Calculated properties

formula  space group  functional  energy of formation [eV/atom]
MgCdZn$_2$O$_4$  R3m  LDA  -1.90